Q: What does r2SCAN give for copper aluminum telluride (space group I-42d, #122) (biaxial ε∥ = -1.5%, (100) plane)?
A: The lowest optical phonon at the zone centre (negative if imaginary) is 59.46 cm⁻¹.

Q: What does PET-OMat-S (machine-learned potential) give for CuAl2-type Zr2Ni (+1.5% strain applied along the [110] axis)?
A: The lowest optical phonon at the zone centre (negative if imaginary) is 101.9 cm⁻¹.

Task: estimate the BLYP result for Pb4 Sn1 Te5 (space group I4/mmm, #139).
Answer: formation energy -0.43 eV per atom

Task: estimate the rMS-RPBEl result for tin(II) selenide (space group P3m1, #156) (biaxial ε∥ = +1.2%, (0001) plane).
Answer: density of states within about 0.2 eV of the Fermi level 0.043 states/eV per atom

Task: estimate the MS-PBEl result for Ba1 Ca1 Mo2 N2 (space group P-4m2, #115).
Answer: density of states within about 0.2 eV of the Fermi level 0.361 states/eV per atom

Q: What does TASK give for Ag1 Bi3 O6 (space group P2/m, #10)?
A: The theoretical band gap is 0.92 eV.

Q: What does PET-OMat-S (machine-learned potential) give for Ba1 O3 Pd1 (space group R-3, #148) (remark: without LO-TO splitting)?
A: The highest zone-center phonon frequency is 607 cm⁻¹.

Task: estimate the PBEsol+DMFT result for Cr1 Rh3 (space group Pm-3m, #221).
Answer: theoretical band gap 0.00 eV

Q: What does vdW-DF-cx give for Br6 Ni1 Pt1 (space group R-3, #148) (remark: not the ground state)?
A: The largest spin moment on one atom is 1.212 μB.

Task: estimate the r2SCAN result for Mo4 Nb1 Ti1 (space group Cmmm, #65).
Answer: density 9.065 g/cm³, mean distance to the nearest neighbour 2.714 Å, lattice constant a 4.471 Å, lattice constant b 9.616 Å, lattice constant c 4.470 Å and mean distance from the Ti site to its 8 nearest neighbours 2.782 Å

Task: estimate the PBE0+SOC result for Al1 Ga1 In2 Sb4 (space group R3m, #160).
Answer: volume 31.9 Å³ per atom

Q: What does PBEsol+DMFT give for Li3 Te4 V1 (space group P-43m, #215)?
A: The largest lasting moment of a d shell in the paramagnet is 0.000 μB and the largest instantaneous moment of a d shell is 1.780 μB.